Computed values

[GGA-PBE] CaLaIr7 (space group R-3m): magnetic moment = 0.0 μB per atom
[r²SCAN] NaRe3O2N4 (space group C2/c): magnetic moment = 0.0 μB per atom
[r²SCAN+rVV10] Cs3Al2Cr4F21 (space group Cmcm): magnetic moment = 0.0 μB per atom
[r²SCAN] BaIr2Si2 (space group I4/mmm): magnetic moment = 0.0 μB per atom
[r²SCAN] Ag5Zn2Fe3O10 (space group C2/m) (remark: the magnetic order is undecided): magnetic moment = 0.1 μB per atom
[HSEsol] TlAlSe2 (space group I4/mcm): magnetic moment = 0.0 μB per atom
[r²SCAN] SrCrSb (space group Pnma): magnetic moment = 0.0 μB per atom
[r²SCAN] Ir3PdP (space group I4/mmm): magnetic moment = 0.0 μB per atom
[r²SCAN+rVV10] Na6BiAs (space group P4/nmm): magnetic moment = 0.0 μB per atom
[r²SCAN+rVV10] CsZn2(BO3)F2 (space group P321): magnetic moment = 0.0 μB per atom
[r²SCAN+rVV10] Na3La2Sb3 (space group R-3m): magnetic moment = 0.0 μB per atom
[r²SCANh] PbCdMo2O8 (space group I-4): magnetic moment = 0.0 μB per atom
[GGA-PBE] RbICl (space group P-1): magnetic moment = 0.0 μB per atom
[r²SCAN+rVV10] RbSr2Cl5 (space group I4/mcm): magnetic moment = 0.0 μB per atom
[r²SCAN+rVV10] RbTlAc2Te4 (space group R-3m): magnetic moment = 0.0 μB per atom
[r²SCAN] NaAuSc2O4 (space group P-3m1): magnetic moment = 0.0 μB per atom
[r²SCAN] Fe2CrVO6 (space group R-3): magnetic moment = 0.5 μB per atom
[r²SCAN] NaSbSeS (space group Cc): magnetic moment = 0.0 μB per atom
[HSEsol] Sr3SbBr3 (space group R-3c): magnetic moment = 0.0 μB per atom
[r²SCAN] KNiO (space group I4/mmm): magnetic moment = 0.3 μB per atom
[r²SCAN] BrF5 (space group Pnma): magnetic moment = 0.0 μB per atom
[GGA-PBE] FeCo2B (space group Pnma): magnetic moment = 1.2 μB per atom
[r²SCAN] RbLi3SiO4 (space group P-1): magnetic moment = 0.0 μB per atom
[r²SCAN] La2IrO6 (space group P21/c) (remark: the magnetic order is undecided): magnetic moment = 0.3 μB per atom
[r²SCAN+rVV10] Rb2Na3IO6 (space group C2/m): magnetic moment = 0.0 μB per atom
[r²SCAN] LiAl2SbO6 (space group Pmn2_1): magnetic moment = 0.0 μB per atom
[r²SCAN+rVV10] Nd2GeS (space group P4/mmm) (remark: 4f moments left out): magnetic moment = 0.0 μB per atom
[GGA-PBE] Li6Mn4Sb5 (space group I-4): magnetic moment = 0.0 μB per atom
[r²SCAN] ZnMnCrO4 (space group P4_3): magnetic moment = 0.0 μB per atom
[HSE] La2AlO3N (space group I4mm): magnetic moment = 0.0 μB per atom
[r²SCAN] LiThGeF7 (space group P1): magnetic moment = 0.0 μB per atom
[r²SCAN] rock-salt LaAs (space group Fm-3m): magnetic moment = 0.0 μB per atom